DFT results

Nb2W2S5Se3 in P1, triclinic | rMS-RPBEl | mean density of states in a window of roughly ±0.4 eV centred on EF: 0.373 states/eV per atom
K2VFCl4 in P4/mmm, tetragonal, neutral v_K, calculated in a cell of 32 atoms | r²SCAN+rVV10 | mean density of states in a window of roughly ±0.4 eV centred on EF: 0.237 states/eV per atom | spin polarization near the Fermi level: 100 % | cell spin magnetic moment: 7 μB | maximum site-projected spin moment: 1.449 μB
Fe3O4 (ferroferric oxide) in Amm2, orthorhombic | PBEsol (remark: doubtful: it relaxed to a cell whose proportions differ from the given one's by over 8%) | mean density of states in a window of roughly ±0.4 eV centred on EF: 0.544 states/eV per atom | maximum site-projected spin moment: 3.473 μB; vs experimental value: Fe3O4 (Fd-3m): ordered moment = 4 μB (powder, for Fe, 298 K, A (tetrahedral) site, room temperature uncertain)
Mg2RhAl4Ge2 in C2/m, monoclinic, Sn_Al, on 1 of 16 sublattice sites | r2SCAN | mean density of states in a window of roughly ±0.4 eV centred on EF: 0.214 states/eV per atom
BaAg3In4 in P4/mmm, tetragonal, Al_In, doped with 25% aluminum | OFR2 | mean density of states in a window of roughly ±0.4 eV centred on EF: 0.434 states/eV per atom
Ti3CN2 in P21/m, monoclinic, Cl_C, on 1 of 4 sublattice sites | SG4 | mean density of states in a window of roughly ±0.4 eV centred on EF: 0.383 states/eV per atom
Co6ZrSi4 in P-6m2, neutral Si vacancy (9-fold site), 33-atom cell | HSE06 | mean density of states in a window of roughly ±0.4 eV centred on EF: 0.289 states/eV per atom
Ru2PtNiAl4 in R-3m, rhombohedral, neutral Ni_Al (next to 6 Al, 1 Ni, 3 Pt and 4 Ru), calculated in a cell of 32 atoms | HSE06 (remark: doubtful: the average over energy may be far from the value at the Fermi level itself, and can even change the other way) | mean density of states in a window of roughly ±0.4 eV centred on EF: 0.225 states/eV per atom